Computed values

TiSiC₂ (P-4m2), at 6 gigapascals
functional: WC
theoretical minimum direct band gap: 0.350 eV